Simulation summary

| compound | symmetry | functional | atomic volume [Å3/atom] |
|---|---|---|---|
| Cs₂Tl₂Sb | No. 15 | r²SCAN+rVV10 | 42 |